DFT results

Crystal & Symmetry & Case & Method & Remark & Result & measured \\
\hline
iron(II) selenate & Cmcm & - & MACE-MPA-0 (machine-learned potential) & not the ground state; doubtful: it relaxed to a cell whose proportions differ from the given one's by over 8% & G_VRH 40.15 GPa; modulus of elasticity (Hill average) 101.9 GPa; isotropic Poisson ratio (VRH) 0.269; longitudinal sound speed in the polycrystalline material 5.439 km/s; polycrystalline shear wave velocity 3.058 km/s; elastic Debye temperature θD 432.9 K & - \\
InGa₂AlO₆ & R3 & - & SevenNet-0 (machine-learned potential) & - & G_VRH 75.89 GPa; modulus of elasticity (Hill average) 200.2 GPa; C11 324.2 GPa; C12 156.6 GPa; C13 110.0 GPa; C33 275.2 GPa & - \\
Ga4As3 & R-3m & - & PET-OMat-S (machine-learned potential) & - & G_VRH 5.96 GPa; modulus of elasticity (Hill average) 17.24 GPa; C11 62.53 GPa; C12 47.60 GPa; C13 48.57 GPa; C33 62.19 GPa & - \\
TmAg₂In & Fm-3m & - & MACE-MPA-0 (machine-learned potential) & - & G_VRH 27.45 GPa; modulus of elasticity (Hill average) 73.58 GPa; C11 94.13 GPa; C12 68.16 GPa; C44 45.06 GPa; isotropic Poisson ratio (VRH) 0.340 & - \\
CdBe3Te4 & P-43m & - & SevenNet-l3i5 (machine-learned potential) & - & G_VRH 21.79 GPa; modulus of elasticity (Hill average) 56.14 GPa; C11 63.70 GPa; C12 34.32 GPa; C44 28.39 GPa; isotropic Poisson ratio (VRH) 0.288 & - \\
Ga₂PAs & P3m1 & on the lattice of In2PAs & DFT-PBE & doubtful & G_VRH 28.75 GPa; modulus of elasticity (Hill average) 56.16 GPa; C11 57.63 GPa; C12 0.51 GPa; C13 -4.43 GPa; C33 62.40 GPa & - \\
Li₅ClBr₄ & I4/mmm & - & SevenNet-l3i5 (machine-learned potential) & - & G_VRH 15.82 GPa; modulus of elasticity (Hill average) 39.95 GPa; C11 51.42 GPa; C12 14.13 GPa; C13 19.54 GPa; C33 42.94 GPa & - \\
TaP & P-6m2 & - & PET-OMat-S (machine-learned potential) & - & G_VRH 126.2 GPa; modulus of elasticity (Hill average) 312.1 GPa; C11 290.4 GPa; C12 123.4 GPa; C13 136.3 GPa; C33 439.2 GPa & - \\
fluorite-type tin dioxide & - & on the lattice of ZrO2 & SevenNet-0 (machine-learned potential) & - & G_VRH 57.99 GPa; modulus of elasticity (Hill average) 158.1 GPa; C11 434.0 GPa; C12 71.26 GPa; C44 20.19 GPa; isotropic Poisson ratio (VRH) 0.363 & unstrained SnO2 (P42/mnm): shear modulus 101.7 GPa, Young's modulus 263 GPa (298 K), Poisson's ratio 0.29 (298 K) \\
InScAl₂O₆ & P2₁/c & - & MACE-MPA-0 (machine-learned potential) & - & G_VRH 59.62 GPa; modulus of elasticity (Hill average) 154.6 GPa & - \\
CdHgZnSe₃ & Imm2 & - & Stillinger-Weber (force field) & - & G_VRH 25.10 GPa; modulus of elasticity (Hill average) 65.61 GPa & - \\
barium aluminum tantalate & P4/mmm & - & SevenNet-l3i5 (machine-learned potential) & - & G_VRH 97.31 GPa; modulus of elasticity (Hill average) 240.0 GPa; C11 291.1 GPa; C12 99.81 GPa; C13 98.66 GPa; C33 195.8 GPa & - \\